Computed values

Ag2RhBr6 [P-31m] / r2SCAN+rVV10 / quadrupole coupling size (Br): 216 MHz / highest NQR line (Br): 108 MHz
tetragonal Sn3AlBa [I4mm] / r2SCAN / quadrupole coupling size (Al): 1.48 MHz / highest NQR line (Al): 0.445 MHz
Ta10Al6B [P-31m] / r2SCAN / quadrupole coupling size (B): 0.233 MHz / highest NQR line (B): 0.116 MHz
monoclinic Bi6ZnO16S2 [C2] / r2SCAN / quadrupole coupling size (S): 3.25 MHz / highest NQR line (S): 1.76 MHz
triclinic C14H14B2CuN2O8S4 [P-1] / r2SCAN+rVV10 / quadrupole coupling size (Cu): 16.7 MHz / highest NQR line (Cu): 8.87 MHz / field gradient Vzz (B): 2.95 ×10²¹ V/m² / field gradient's asymmetry (B): 0.27 / quadrupole coupling size (B): 2.90 MHz / highest NQR line (B): 1.47 MHz
monoclinic Ti2BiRbO6 [C2/c] / r2SCAN / quadrupole coupling size (Bi): 485 MHz / highest NQR line (Bi): 80.6 MHz / field gradient Vzz (Ti): -3.36 ×10²¹ V/m² / field gradient's asymmetry (Ti): 0.23 / quadrupole coupling size (Ti): 20.1 MHz / highest NQR line (Ti): 4.27 MHz
HfTaNb2C4 [P2/m] / r2SCAN / quadrupole coupling size (Ta): 383 MHz / highest NQR line (Ta): 80.2 MHz
CsNaSnBr6 [P312] / r2SCAN+rVV10 / quadrupole coupling size (Br): 290 MHz / highest NQR line (Br): 145 MHz
tetragonal In2ZnMgLa [I-4m2] / r2SCAN / quadrupole coupling size (Mg): 5.18 MHz / highest NQR line (Mg): 1.55 MHz / field gradient Vzz (Zn): -1.68 ×10²¹ V/m² / field gradient's asymmetry (Zn): 0.00 / quadrupole coupling size (Zn): 4.96 MHz / highest NQR line (Zn): 1.49 MHz
tetragonal PdCoHf4 [P4/mcc] / r2SCAN / quadrupole coupling size (Co): 4.77 MHz / highest NQR line (Co): 1.02 MHz / field gradient Vzz (Pd): -6.46 ×10²¹ V/m² / field gradient's asymmetry (Pd): 0.00 / quadrupole coupling size (Pd): 103 MHz / highest NQR line (Pd): 30.9 MHz
hexagonal AlGa2Zr6 [P-62m] / r2SCAN / quadrupole coupling size (Al): 0.218 MHz / highest NQR line (Al): 0.062 MHz
monoclinic Ga2ScBa3O8 [C2/m] / r2SCAN / quadrupole coupling size (Ga): 9.39 MHz / highest NQR line (Ga): 4.70 MHz
tetragonal TiCr2O4 [I4_1/amd] / r2SCAN+U / quadrupole coupling size (Ti): 4.44 MHz / highest NQR line (Ti): 0.934 MHz / field gradient Vzz (O): -2.42 ×10²¹ V/m² / field gradient's asymmetry (O): 0.78 / quadrupole coupling size (O): 1.50 MHz / highest NQR line (O): 0.411 MHz
monoclinic Ti3HfSc2N6 [C2/m] / r2SCAN / quadrupole coupling size (Hf): 70.0 MHz / highest NQR line (Hf): 14.6 MHz
CsK2O [P-1] / r2SCAN+rVV10 / quadrupole coupling size (O): 0.471 MHz / highest NQR line (O): 0.133 MHz
orthorhombic CuGe2SiAs4 [Fmm2] / r2SCAN / quadrupole coupling size (Ge): 10.6 MHz / highest NQR line (Ge): 1.76 MHz / field gradient Vzz (Si): -0.85 ×10²¹ V/m² / field gradient's asymmetry (Si): 0.03
rhombohedral Mo2V3Nb2 [R-3m] / r2SCAN / quadrupole coupling size (Mo): 0.596 MHz / highest NQR line (Mo): 0.172 MHz
trigonal GaRbSiO4 [P31c] / r2SCAN / quadrupole coupling size (Ga): 7.57 MHz / highest NQR line (Ga): 3.79 MHz / field gradient Vzz (Si): 0.23 ×10²¹ V/m² / field gradient's asymmetry (Si): 0.00
tetragonal InZn3Au4La2 [P-4m2] / r2SCAN / quadrupole coupling size (In): 90.2 MHz / highest NQR line (In): 15.0 MHz
Zr5Ni4Al [P4/m] / r2SCAN / quadrupole coupling size (Al): 2.60 MHz / highest NQR line (Al): 0.781 MHz
tetragonal ZnPd3La2Si4 [P-4m2] / r2SCAN / quadrupole coupling size (Zn): 8.27 MHz / highest NQR line (Zn): 2.48 MHz
orthorhombic ZnAuSc [Immm] / r2SCAN / quadrupole coupling size (Zn): 31.3 MHz / highest NQR line (Zn): 9.35 MHz
Rb3ScBi2 [Ibam] / r2SCAN+rVV10 / quadrupole coupling size (Bi): 141 MHz / highest NQR line (Bi): 23.3 MHz
orthorhombic CrK2OF5 [Cmcm] / r2SCAN+U / quadrupole coupling size (Cr): 3.05 MHz / highest NQR line (Cr): 1.74 MHz / field gradient Vzz (O): -5.03 ×10²¹ V/m² / field gradient's asymmetry (O): 0.04 / quadrupole coupling size (O): 3.11 MHz / highest NQR line (O): 0.933 MHz